Computed values

A surface Al atom (bonded to 2 Al, and to 2 C and 2 Co of the adsorbate; 1.8 Å above the adsorbate-free surface's top heavy atom) beside reacted dicobalt hexacarbonyl tert-butylacetylene (rearranged) on pristine aluminum (111) substrate (adsorbed at an areal density of 0.91/nm²) was studied in r²SCAN+rVV10 (remark: other products may be lower), where its shortest Al–Al bond length equals 2.55 Å, its longest Al–Al bond equals 2.97 Å, its min. Al-C bond length (C in adsorbate) equals 2.12 Å, its largest Al(surface)–C(adsorbate) bond distance equals 2.14 Å, its min. Al-Co bond length (Co in adsorbate) equals 2.45 Å and its largest Al(surface)–Co(adsorbate) bond distance equals 2.46 Å.